[r2SCAN] Al2 Cr1 Cu4 Ti1 in P4/mmm: density of states at the Fermi level = 0.33 per eV per atom
[r2SCAN] Mn2 Ti1 V6 in C2/m: density of states at the Fermi level = 0.92 per eV per atom
[r2SCAN] Sc4ZrRu5 in P4/mmm: density of states at the Fermi level = 0.57 per eV per atom
[r2SCAN] Ni2 P2 Tm1 in I4/mmm: density of states at the Fermi level = 0.28 per eV per atom
[r2SCAN] Hf2 Pd9 Sb1 in P4/mmm: density of states at the Fermi level = 0.28 per eV per atom
[r2SCAN] Co1 Hf1 Rh1 Ti1 in F-43m: density of states at the Fermi level = 0.64 per eV per atom
[r2SCAN] Co1 Ni1 Zr3 in C2/m: density of states at the Fermi level = 0.82 per eV per atom
[r2SCAN+rVV10] Bi6 In1 Mg7 in R3: density of states at the Fermi level = 0.34 per eV per atom
[r2SCAN] Ag1 Ca1 Ga2 in Cmcm: density of states at the Fermi level = 0.28 per eV per atom
[r2SCAN+rVV10] CoTeS in P3m1: density of states at the Fermi level = 0.46 per eV per atom
[r2SCAN] Al3 La4 Sn1 in Pmm2: density of states at the Fermi level = 0.63 per eV per atom
[r2SCAN] uranium dodecaboride in Fm-3m: density of states at the Fermi level = 0.24 per eV per atom
[r2SCAN] Ir1 Rh1 Sn4 Sr2 in Amm2: density of states at the Fermi level = 0.42 per eV per atom
[r2SCAN] Mg2 Pd1 Y1 in Cmcm: density of states at the Fermi level = 0.53 per eV per atom
[r2SCAN] Rh1 S2 Te1 in R-3m: density of states at the Fermi level = 0.29 per eV per atom
[r2SCAN] Al3 Ca3 Pd2 in Pnma: density of states at the Fermi level = 0.48 per eV per atom
[r2SCAN] Ca2 In1 Zn2 in Cmmm: density of states at the Fermi level = 0.46 per eV per atom
[r2SCAN] Cd2 Y1 in P6/mmm: density of states at the Fermi level = 0.61 per eV per atom
[r2SCAN] La2CuZnO6 in R-3: density of states at the Fermi level = 0.14 per eV per atom
[r2SCAN] MgRhSi2 in Cmcm: density of states at the Fermi level = 0.28 per eV per atom
[r2SCAN] SrRhCuSb2 in P4/nmm: density of states at the Fermi level = 0.55 per eV per atom
[r2SCAN] Al2 Ni3 Zn2 in R-3m: density of states at the Fermi level = 0.29 per eV per atom
[r2SCAN] Ag1 Au1 Zn1 in Imm2: density of states at the Fermi level = 0.25 per eV per atom
[r2SCAN+rVV10] Ba7 Bi3 N2 in Cmmm: density of states at the Fermi level = 0.34 per eV per atom
[r2SCAN] Ge1 N1 Rh1 Sr1 in P4/nmm: density of states at the Fermi level = 0.12 per eV per atom
[r2SCAN] SrMg5Pt2 in Immm: density of states at the Fermi level = 0.54 per eV per atom
[r2SCAN] Au7 Sn3 in C2/m: density of states at the Fermi level = 0.35 per eV per atom
[r2SCAN+rVV10] As1 Ba2 Ga1 Sb1 in P2_1/m: density of states at the Fermi level = 0.42 per eV per atom
[r2SCAN] TaAl4 in I4/m: density of states at the Fermi level = 0.54 per eV per atom
[r2SCAN] Ag1 Cu1 F6 Ir1 in P4_2nm: density of states at the Fermi level = 0.40 per eV per atom
[r2SCAN] Ba5 Sr1 Zn6 in Cmmm: density of states at the Fermi level = 0.68 per eV per atom
[r2SCAN+rVV10] K2Ce2PuSe6 in C2/m: density of states at the Fermi level = 1.27 per eV per atom